Within r2SCAN+rVV10, La4SbTe7 [P-4m2, #115] is found to have an imaginary part of the interband dielectric function at 0.5 eV of 11, an imaginary part of the interband dielectric function at 0.75 eV of 3.5, an imaginary part of the interband dielectric function at 1 eV of 2.4, an imaginary part of the interband dielectric function at 1.25 eV of 1.6, an imaginary part of the interband dielectric function at 1.5 eV of 1.7 and an imaginary part of the interband dielectric function at 2 eV of 3.7.

Within DFT (r2SCAN), AgAl7 [R-3m, #166] is found to have an imaginary part of the interband dielectric function at 3 eV of 9.0 and an imaginary part of the interband dielectric function at 5 eV of 1.9.

Within DFT (r2SCAN), Mg2Ga9Sn [P4/mmm, #123] is found to have an imaginary part of the interband dielectric function at 3 eV of 6.3 and an imaginary part of the interband dielectric function at 5 eV of 1.5.

Within DFT (r2SCAN), EuAg2 [Imma, #74] is found to have an imaginary part of the interband dielectric function at 0.5 eV of 63, an imaginary part of the interband dielectric function at 0.75 eV of 44, an imaginary part of the interband dielectric function at 1 eV of 28, an imaginary part of the interband dielectric function at 1.25 eV of 24, an imaginary part of the interband dielectric function at 1.5 eV of 21 and an imaginary part of the interband dielectric function at 2 eV of 14.

Within DFT (r2SCAN), GdNiSb2 [P4/nmm, #129] is found to have an imaginary part of the interband dielectric function at 0.5 eV of 93, an imaginary part of the interband dielectric function at 0.75 eV of 51, an imaginary part of the interband dielectric function at 1 eV of 31, an imaginary part of the interband dielectric function at 1.25 eV of 20, an imaginary part of the interband dielectric function at 1.5 eV of 15 and an imaginary part of the interband dielectric function at 2 eV of 11.

Within DFT (r2SCAN), Mg3Ru2 [P4132] is found to have an imaginary part of the interband dielectric function at 3 eV of 16 and an imaginary part of the interband dielectric function at 5 eV of 6.9.

Within DFT (r2SCAN), Sc6Sb3As2Te [C2/m, #12] is found to have an imaginary part of the interband dielectric function at 0.5 eV of 2.2, an imaginary part of the interband dielectric function at 0.75 eV of 6.3, an imaginary part of the interband dielectric function at 1 eV of 10, an imaginary part of the interband dielectric function at 1.25 eV of 12, an imaginary part of the interband dielectric function at 1.5 eV of 12 and an imaginary part of the interband dielectric function at 2 eV of 12.

Within r2SCAN+rVV10, BaHfSb2 [R-3m] is found to have an imaginary part of the interband dielectric function at 3 eV of 11 and an imaginary part of the interband dielectric function at 5 eV of 8.3.

Ca3YZr2As6 [C2/m, #12] was studied in DFT (r2SCAN), where its imaginary part of the interband dielectric function at 3 eV equals 6.0 and its imaginary part of the interband dielectric function at 5 eV equals 9.2.

Within DFT (r2SCAN), Mn2TeSe2 [Immm, #71] is found to have an imaginary part of the interband dielectric function at 3 eV of 5.3 and an imaginary part of the interband dielectric function at 5 eV of 4.8.

Within DFT (r2SCAN), La3Ni2Zn7 [R-3m, #166] is found to have an imaginary part of the interband dielectric function at 3 eV of 11 and an imaginary part of the interband dielectric function at 5 eV of 5.2.

Within DFT (r2SCAN), Ca2CuZn7 [P-4m2, #115] is found to have an imaginary part of the interband dielectric function at 0.5 eV of 78, an imaginary part of the interband dielectric function at 0.75 eV of 43, an imaginary part of the interband dielectric function at 1 eV of 22, an imaginary part of the interband dielectric function at 1.25 eV of 16, an imaginary part of the interband dielectric function at 1.5 eV of 18 and an imaginary part of the interband dielectric function at 2 eV of 7.9.